Simulation summary

## the reaction Mo(Cp)* → Mo* + (Cp)* on Mo/Si-terminated tetragonal MoSi2(110)
rev-vdW-DF2 results
remark: DFT didn't follow the whole path
Mo–C distance in the transition state, breaking bond: 3.19 Å
abs(ν_imag) at the TS, rigid slab: 37 cm-1
net Bader charge of the adsorbate at the transition state: -1.08 e
ZPVE correction to the forward barrier height: -0.11 eV